## CsCuUSe3 (Cmcm)
r2SCAN+rVV10 shifted to the HSE06 gap results
refractive index at long wavelengths: 2.40
electronic permittivity: 5.74
refractive index at 589 nm: 2.64
birefringence at long wavelengths: 0.330
birefringence at 589 nm: 0.600
onset of direct absorption at 1 per μm: 2.34 eV

## LiCdPdF$_6$ (P4$_2$nm)
r2SCAN shifted to the HSE06 gap results
refractive index at long wavelengths: 1.67
electronic permittivity: 2.78
refractive index at 589 nm: 1.71
birefringence at long wavelengths: 0.019
birefringence at 589 nm: 0.017
onset of direct absorption at 1 per μm: 2.70 eV

## CaSiCl (R$\bar{3}$m)
r2SCAN+rVV10 shifted to the HSE06 gap results
refractive index at long wavelengths: 2.73
electronic permittivity: 7.44
refractive index at 589 nm: 3.11
birefringence at long wavelengths: 0.413
birefringence at 589 nm: 0.595
onset of direct absorption at 1 per μm: 1.81 eV

## cubic Rb$_2$KInF$_6$
r2SCAN shifted to the HSE06 gap results
refractive index at long wavelengths: 1.42
electronic permittivity: 2.02
refractive index at 589 nm: 1.43
Abbe number: 93
onset of direct absorption at 1 per μm: 8.06 eV
calculated onset above band gap: 0.54 eV

## Ba4PbSe5 (I4)
r2SCAN shifted to the HSE06 gap + SOC results
refractive index at long wavelengths: 2.41
electronic permittivity: 5.80
refractive index at 589 nm: 2.64
birefringence at long wavelengths: 0.018
birefringence at 589 nm: 0.086
Abbe number: 6.0

## RbCuPdF$_5$ (Pnma)
r2SCAN shifted to the HSE06 gap results
refractive index at long wavelengths: 1.66
electronic permittivity: 2.77
refractive index at 589 nm: 1.71
birefringence at long wavelengths: 0.106
birefringence at 589 nm: 0.121
Abbe number: 17

## Mg$_2$In$_3$TiS$_8$ (R$\bar{3}$m)
r2SCAN shifted to the HSE06 gap results
refractive index at long wavelengths: 2.37
electronic permittivity: 5.63
refractive index at 589 nm: 2.61
birefringence at long wavelengths: 0.109
birefringence at 589 nm: 0.214
onset of direct absorption at 1 per μm: 2.02 eV

## Mg$_4$SiS$_6$ (Cc)
r2SCAN shifted to the HSE06 gap results
refractive index at long wavelengths: 2.09
electronic permittivity: 4.35
refractive index at 589 nm: 2.15
birefringence at long wavelengths: 0.015
birefringence at 589 nm: 0.017
Abbe number: 25

## CeHIBr (P$\bar{3}$m1)
r2SCAN+rVV10 shifted to the HSE06 gap results
refractive index at long wavelengths: 1.98
electronic permittivity: 3.91
refractive index at 589 nm: 2.02
birefringence at long wavelengths: 0.038
birefringence at 589 nm: 0.044
Abbe number: 36

## In2ZrF11 (Ibam)
r2SCAN shifted to the HSE06 gap results
refractive index at long wavelengths: 1.59
electronic permittivity: 2.54
refractive index at 589 nm: 1.65
birefringence at long wavelengths: 0.274
birefringence at 589 nm: 0.377
Abbe number: 10

## MnGa$_2$Br$_4$Cl$_4$ (C2/m)
r2SCAN+U+rVV10 shifted to the HSE06 gap results
refractive index at long wavelengths: 1.81
electronic permittivity: 3.27
refractive index at 589 nm: 1.84
birefringence at long wavelengths: 0.115
birefringence at 589 nm: 0.129
Abbe number: 32

## LiTlY$_2$Cl$_8$ (P2/m)
r2SCAN+rVV10 shifted to the HSE06 gap results
refractive index at long wavelengths: 1.80
electronic permittivity: 3.24
refractive index at 589 nm: 1.84
birefringence at long wavelengths: 0.072
birefringence at 589 nm: 0.081
Abbe number: 30

## Yb$_2$Ti(BO$_3$)$_2$ (C2/m)
r2SCAN+U shifted to the HSE06 gap results
refractive index at long wavelengths: 2.21
electronic permittivity: 4.87
refractive index at 589 nm: 2.78
birefringence at long wavelengths: 0.195
birefringence at 589 nm: 0.355
onset of direct absorption at 1 per μm: 2.01 eV

## BaH$_2$TeO$_2$F$_4$ (Pmn2$_1$)
r2SCAN shifted to the HSE06 gap results
refractive index at long wavelengths: 1.66
electronic permittivity: 2.75
refractive index at 589 nm: 1.68
birefringence at long wavelengths: 0.076
birefringence at 589 nm: 0.083
Abbe number: 45

## FrLuF$_4$ (C2/c)
r2SCAN shifted to the HSE06 gap results
refractive index at long wavelengths: 1.47
electronic permittivity: 2.17
refractive index at 589 nm: 1.48
birefringence at long wavelengths: 0.021
birefringence at 589 nm: 0.022
Abbe number: 89

## C$_4$H$_7$BF$_2$N$_2$O$_2$ (P2$_1$/c)
r2SCAN+rVV10 shifted to the HSE06 gap results
refractive index at long wavelengths: 1.63
electronic permittivity: 2.66
refractive index at 589 nm: 1.67
birefringence at long wavelengths: 0.359
birefringence at 589 nm: 0.428
Abbe number: 21

## C$_{17}$H$_{14}$FeO$_3$ (P$\bar{1}$)
r2SCAN+rVV10 shifted to the HSE06 gap results
refractive index at long wavelengths: 1.94
electronic permittivity: 3.77
refractive index at 589 nm: 2.06
birefringence at long wavelengths: 0.432
birefringence at 589 nm: 0.605
Abbe number: 8.7

## Rb$_3$Bi$_2$SbTe$_6$ (C2/m)
r2SCAN+rVV10 shifted to the HSE06 gap results
refractive index at long wavelengths: 3.36
electronic permittivity: 11.3
refractive index at 589 nm: 4.75
birefringence at long wavelengths: 0.456
birefringence at 589 nm: 1.529
onset of direct absorption at 1 per μm: 1.82 eV

## Ba$_5$Si$_2$N$_6$ (P2$_1$2$_1$2$_1$)
r2SCAN shifted to the HSE06 gap results
refractive index at long wavelengths: 2.38
electronic permittivity: 5.66
refractive index at 589 nm: 2.55
birefringence at long wavelengths: 0.078
birefringence at 589 nm: 0.106
onset of direct absorption at 1 per μm: 2.69 eV

## KAuBrCl$_2$ (C2/m)
r2SCAN+rVV10 shifted to the HSE06 gap results
refractive index at long wavelengths: 2.26
electronic permittivity: 5.10
refractive index at 589 nm: 2.95
birefringence at long wavelengths: 0.591
birefringence at 589 nm: 2.218
onset of direct absorption at 1 per μm: 1.64 eV

## Tl$_2$Y$_2$PaSe$_6$ (C2/m)
r2SCAN+rVV10 shifted to the HSE06 gap results
refractive index at long wavelengths: 2.41
electronic permittivity: 5.83
refractive index at 589 nm: 2.59
birefringence at long wavelengths: 0.044
birefringence at 589 nm: 0.127
onset of direct absorption at 1 per μm: 2.24 eV

## AgInCr$_2$O$_8$·2H$_2$O (P$\bar{1}$)
r2SCAN shifted to the HSE06 gap results
refractive index at long wavelengths: 2.07
electronic permittivity: 4.30
refractive index at 589 nm: 2.19
birefringence at long wavelengths: 0.093
birefringence at 589 nm: 0.144
Abbe number: 9.8

## Fr$_2$AgScF$_6$ (Fm$\bar{3}$m)
r2SCAN shifted to the HSE06 gap results
refractive index at long wavelengths: 1.61
electronic permittivity: 2.59
refractive index at 589 nm: 1.62
Abbe number: 72
onset of direct absorption at 1 per μm: 6.36 eV
calculated onset above band gap: 0.81 eV

## Rb$_3$PrSm$_2$Te$_6$ (C2/m)
r2SCAN+rVV10 shifted to the HSE06 gap results
refractive index at long wavelengths: 2.48
electronic permittivity: 6.16
refractive index at 589 nm: 2.81
birefringence at long wavelengths: 0.168
birefringence at 589 nm: 0.316
onset of direct absorption at 1 per μm: 2.67 eV